Computed values

orthorhombic Gd3Zn11 [#71], (112)-oriented surface by DFT (r2SCAN) → surface energy γ 1.32 J/m²
monoclinic Fe4Rh3 [#12], (11-2)-oriented surface by DFT (r2SCAN) → surface energy γ 2.23 J/m²